[DFT (PBEsol)] MgZr3Co2 [P4/mmm]: transverse speed of sound in a polycrystal = 2.395 km/s, elastic Debye temperature = 305.4 K